Simulation summary

| compound | space group | system | method | remark | surface energy [J/m²] |
|---|---|---|---|---|---|
| BaMn2Bi2(100) surface | No. 139 | slab thickness = 6.8 Å | MACE-MPA-0 (machine-learned potential) | not the ground state | 0.53 |
| Rh5Pt3(110) surface | No. 123 | slab thickness = 3.8 Å | PET-OMAD-S (machine-learned potential) | - | 2.41 |